First-principles data

With PBEsol, we obtain for C substituting for N in Ga2AsN in P-4m2 (1 in 8) an a-axis lattice constant of 3.555 angstrom, a lattice constant c of 5.197 angstrom, an average distance from the dopant site to its 4 nearest neighbors of 2.025 angstrom and a change in cell volume per atom of 0.106 %.

With PBE, we obtain for W2Mo5 in C2/m an a-axis lattice constant of 9.477 angstrom, a lattice parameter b of 4.485 angstrom and a lattice constant c of 5.261 angstrom.

With r²SCAN, we obtain for a boron-for-oxygen substitution (4-fold site) in F1 K1 Nb4 O5 in P4/mmm (20% B) an a-axis lattice constant of 4.136 angstrom, a lattice constant c of 8.723 angstrom, an average distance from the dopant site to its 4 nearest neighbors of 2.112 angstrom and a change in cell volume per atom of 2.889 %.

Calculations on Cl substituting for Se (site 3 of 3) in InGa3Se3S in P3m1 (8.33% Cl) with PBE+D3(BJ) yield an a-axis lattice constant of 3.801 angstrom, a lattice constant c of 16.01 angstrom, an average distance from the dopant site to its 3 nearest neighbors of 2.607 angstrom and a change in cell volume per atom of 0.285 %.